Calculated properties

| Compound | Space group | Case | measured | Method | Result |
|---|---|---|---|---|---|
| ZnBe$_2$Te$_3$ | Imm2, No. 44 | temperature: 300 | - | r2SCAN+rVV10 | c-axis κ$_{lat}$ at 300 K from first-principles Boltzmann transport (r²SCAN) 19.69 W/(m·K) |
| HfBeBi | Cmcm, No. 63 | - | - | r2SCAN+rVV10 | average volume per atom 20.8 A^3/atom |
| 3R-copper gallium oxide | - | - | - | r2SCAN's bands fitted to HSE06's (with spin-orbit coupling) | E$_{CBM}$ − E$_{VBM}$ of the bands used (HSE06+SOC) 2.41 eV |
| Ti$_3$NiAl$_2$N | Fd$\bar{3}$m, No. 227 | - | - | r²SCAN | 300 K resistivity of 8-nm-wide square nanowires from r2SCAN, corrected for spin-orbit interaction where applicable 124.8 micro-ohm cm; Drude relaxation time at 300 K 27.4 fs; phonon-limited resistivity at 77 K from the Ziman formula (r2SCAN, including any spin-orbit correction) 5.34 micro-ohm cm; plasma energy ħω_p (r2SCAN) 1.60 eV; (1/ρ)(dρ/dT) of the phonon-limited resistivity at 300 K in r2SCAN with any SOC correction 0.426 % per K; ratio of worst-direction to best-direction resistivity in r2SCAN, after any SOC correction 1.00 |
| ScInS3 | Fddd | - | - | DD-r2SCANH with spin-orbit coupling | calculated band gap 2.64 eV |
| Sr$_2$RuN$_2$ | I4/mmm, No. 139 | - | - | r²SCAN | bulk modulus K 73 GPa |
| Li2SiO3 | Cmc21 | - | density 2.52 g/cm³ | r2SCAN+rVV10 | density 2.58 g/cm³; E$_{hull}$ (compound itself excluded from the hull) -45 meV atom⁻¹; energy of cohesion 5.53 eV atom⁻¹ |
| YBiO$_3$ | R3c, No. 161 | - | - | r²SCAN | average volume per atom 15.9 A^3/atom |